DFT results

r2SCAN+rVV10 run on wurtzite GaN with Be on 4.17% of the cation sites and Sn on 4.17% of the cation sites, stress-free, one quasi-random Ga44Be2Sn2N48 cell, uniform polarization reversal through the layered hexagonal structure finished: mean anion–cation relative displacement = 1.274 Å, effective charge of an anion over its travel = -2.97 e
r²SCAN run on amorphous oxide with a metal composition of In:Ga:Zn = 1:3:6, O atom (of a hydroxyl; neighbours Zn at 1.96 Å (which has 4 O), Zn at 2.00 Å (4 O), Zn at 2.21 Å (4 O); H at 0.979 Å; 0.98 Å from the defect) at interstitial H (charge +1; as a hydroxyl; nearest metals Zn at 2.4 Å, Zn at 2.4 Å, Zn at 2.6 Å, Ga at 2.8 Å and Zn at 2.8 Å) (remark: not checked against measurements; a learned potential made the glass; includes a lasting rearrangement of the glass; without the cell's charged background, about 0.2 eV higher per unit of positive charge; with the core hole its sign may differ) finished: initial-state chemical shift of the O 1s binding energy from its mean in the defect-free film = 1.17 eV, initial-state chemical shift of the O 1s XPS binding energy from the same atom's defect-free value = 1.82 eV
r2SCAN+rVV10 on rev-vdW-DF2 geometries run on β-Ga2O3, clean (010) surface, ordered monolayer of the sulfonic acid C10H5F17O3S (R-SO3H → RSO3* + H*, R = 1H,1H,2H,2H-perfluorodecyl, H* on a surface anion), 1.46 molecules per nm², 1 per cell (remark: not checked against measurements; the uncoated surface has a lower, rebuilt form) finished: reaction energy per molecule relative to the uncoated surface and gas-phase molecules (negative = favorable) = -4.58 eV
r2SCAN+rVV10 run on amorphous Ta2O5 with 4.7 OH per nm², etch step *Ta + *OH + HBr(g) → *Ta-Br + H2O(g) (HBr turning OH into H2O), at a site with one Ta that starts bonded to O at 1.86, O at 1.90, O at 1.93, O at 1.97, O at 2.16 and O at 2.17 Å, 1.27 nm² cell (remark: not checked against measurements; a barrierless path may exist; a higher saddle may lie on the way; one patch of a glass that a learned potential made; the saddle covers only a later part of the step; the surface is metastable, as it has a lower form) finished: activation energy barrier with the start of the path taken as zero = 0.42 eV, energy of the transition state with respect to the infinitely separated reactants = -0.43 eV
r²SCAN run on RhSi [Pnma], dissolved Cr, rich limits set by the pure elements or spontaneous vacancies, ignoring other compounds (remark: not checked against measurements) finished: activation energy for interstitial diffusion at equilibrium under Rh-rich conditions, referenced to the most stable site = 2.94 eV, activation energy for interstitial diffusion at equilibrium under Si-rich conditions, referenced to the most stable site = 4.16 eV
r²SCAN run on Ga dangling bond with two Sb and one O back-bond near the Al2O3/Ga-terminated GaSb(001) interface, 0.2 Å into the GaSb from interface 1, the upper cation-terminated (001) face of GaSb against Al2O3, total charge +1, reaction: Ga-H + H on an anion → bare Ga + H2 (remark: one path at one site in one model; not checked against measurements) finished: reverse activation energy = 0.14 eV
rev-vdW-DF2 on r2SCAN+rVV10 geometries run on glassy Ta3N5, reaction Ta-N + NH3 → Ta-NH2 + H-N of one molecule with one Ta-N bond, at one 1.97 Å bond picked for a low transition state, with the attacked Ta bonded to 5 N, and the leaving N to 3 Ta at angles of 100° and 135° to the bond (remark: barely checked against measurements; a learned potential made the glass; other bonds change too; probably about 0.2 eV too low, to judge by coupled cluster on molecules; the search is unsure in glasses with a metal; includes the molecule's move from another atom, where it may react more easily; the attacked bond doesn't fully break) finished: transition-state energy above the molecule's lowest state beside the bond = 0.54 eV
RPBE run on Mn on the Ni site at the Σ11 (113)[1-10] symmetric tilt grain boundary in fluorite NiSi2, one solute atom per 0.72 nm² (remark: not checked against measurements; the cut leaves faces that lie above the crystal's plain ones) finished: change in ideal work of separation per segregant atom, Rice-Wang thermodynamic model, segregant at its most favourable site on either fracture surface (negative if embrittling) = 0.73 eV
ωB97M-V/SMD//B3LYP-D4 run on F⁻ attack on a Zr(OH)3-OZr(OH)3 cluster representing ZrO2 with Zr–O bond rupture in aqueous medium, 6 further explicit waters, etchant at 1 mol/L, a path on which the metal first binds the new group (remark: this method missed its lab check; includes the metal's uptake of water; the metal may hold too few waters; forms with a further bridge, which can be much lower, were left out) finished: Gibbs free energy of the reactant complex relative to the separated reactants at 25 °C = -93.2 kJ mol⁻¹, ΔG of TS1 for Zr-F bond formation at 25 °C with respect to the separate reactants = -57.9 kJ mol⁻¹, Gibbs energy with respect to the infinitely separated reactants of the intermediate with the bond intact and a new group other than water coordinated to the metal at 25 °C = -128.6 kJ mol⁻¹, G_rel(TS2) at 25 °C (Zr–O bond rupture, isolated reactants = 0) = -74.5 kJ mol⁻¹, relative Gibbs energy of the post-reaction complex (25 °C, separated reactants as zero) = -110.3 kJ mol⁻¹
HSE run on BiSbTe3 [P2/m], Sn_Sb, an ordered alloy finished: r_min(Sn–Te), charge state q = -1 = 3.06 Å, displacement of Sn from the lattice site in charge state -1 = 0.04 Å
r2SCAN+rVV10 run on calcium- and hafnium-codoped wurtzite AlN, with 16.7% and 16.7% of cation sites occupied, respectively, (0001) film at -2% biaxial strain, one quasi-random Al32Ca8Hf8N48 cell, lowest unconstrained path found for polarization reversal in 48 formula units (remark: not checked against measurements) finished: energy barrier to polarisation reversal, ΔEb = 38.9 meV per formula unit
LDA on r2SCAN+rVV10 geometries run on shorted metal-ferroelectric-metal structure of Pca2_1 Hf0.5Zr0.5O2(001) with V-terminated VN(111) as top and bottom electrodes, 8 cation planes thick, ordered alloy, rock-salt VN strained to fit the film, abrupt single-domain model, polarization counted from cubic fluorite, polarized from bottom to top, with one O moved from the film's outermost layer into the electrode at the bottom interface, one per 79 Å², neutral cell (remark: the same calculation in r2SCAN+rVV10 missed its lab check; an electrode reconstructed; the defect may be spread over several sites) finished: total-energy change for uptake of that oxygen atom by the electrode = 1.07 eV